DFT results

r2SCAN run on Ca0.7Zr0.3O1.3–4H-SiC interface (remark: a learned potential made the glass) finished: ρ (insulator) = 3.499 g/cc, high-frequency dielectric constant of the insulator = 3.397
r2SCAN run on amorphous Ga0.7Ti0.3O1.65 on Ge (remark: a learned potential made the glass; this method failed its lab check) finished: ρ (insulator) = 4.317 g/cc, high-frequency dielectric constant of the insulator = 3.647
r2SCAN run on amorphous Ho0.9Hf0.1O1.55 on GaN (remark: a learned potential made the glass) finished: ρ (insulator) = 8.480 g/cc, high-frequency dielectric constant of the insulator = 3.798
r2SCAN run on SiO1.71N0.19–GaN interface (remark: a learned potential made the glass) finished: ρ (insulator) = 2.292 g/cc, high-frequency dielectric constant of the insulator = 2.270
r2SCAN run on Si0.7Y0.3O1.85–InAlAs2 interface (remark: a learned potential made the glass; this method failed its lab check) finished: ρ (insulator) = 3.134 g/cc, high-frequency dielectric constant of the insulator = 2.604
r2SCAN run on In0.9P0.1O1.6–Si interface (remark: a learned potential made the glass; this method failed its lab check) finished: ρ (insulator) = 6.199 g/cc, high-frequency dielectric constant of the insulator = 4.118
r2SCAN run on Si0.7Al0.3O1.59N0.18–4H-SiC interface (remark: a learned potential made the glass) finished: ρ (insulator) = 2.367 g/cc, high-frequency dielectric constant of the insulator = 2.336
r2SCAN run on Sc2Si2O7–GaAs interface (remark: a learned potential made the glass; this method failed its lab check) finished: ρ (insulator) = 2.704 g/cc, high-frequency dielectric constant of the insulator = 2.813
r2SCAN run on P0.7Ti0.3O2.35–Ge7Sn interface (remark: a learned potential made the glass; this method failed its lab check) finished: ρ (insulator) = 2.328 g/cc, high-frequency dielectric constant of the insulator = 2.653
r2SCAN run on Al0.5Hf0.5O1.5N0.17–4H-SiC interface (remark: a learned potential made the glass) finished: ρ (insulator) = 6.534 g/cc, high-frequency dielectric constant of the insulator = 3.666
r2SCAN run on Y0.6Ga0.4O1.5–Si interface (remark: a learned potential made the glass; this method failed its lab check) finished: ρ (insulator) = 5.062 g/cc, high-frequency dielectric constant of the insulator = 3.655
r2SCAN run on Ga0.8Si0.2O1.16N0.29–ML MoTe2 interface (remark: a learned potential made the glass; this method failed its lab check) finished: ρ (insulator) = 4.208 g/cc, high-frequency dielectric constant of the insulator = 3.296